Calculated properties

| crystal | symmetry | case | functional | result |
|---|---|---|---|---|
| GaPt5Mg | P4/mmm, No. 123 | neutral vacant Pt site (12-fold site), simulation box of 28 atoms | N12 | density of states within about 0.4 eV of the Fermi level 0.673 states/eV per atom |
| SnZrHfN | P-6m2, No. 187 | neutral Zr-on-Hf antisite, simulation box of 32 atoms | HSE06 | density of states within about 0.4 eV of the Fermi level 0.371 states/eV per atom |
| full-Heusler AlCo2Mn | - | Ru substituting for Co, 1 out of 16 | N12 | density of states within about 0.4 eV of the Fermi level 0.682 states/eV per atom; spin polarisation near the Fermi level 68.70 %; net spin moment of the cell 31.11 μB; largest spin moment on one atom 2.542 μB |
| Ta2N | P-31m | W substituting for Ta, 1 in 18 | PBEsol | density of states within about 0.4 eV of the Fermi level 0.405 states/eV per atom |